DFT results

When P63/mmc C(0001) on Fm-3m MgSe(100) is calculated with r2SCAN+rVV10, the shortest distance across is 3.62 Å and the interface dipole is -0.296 eV.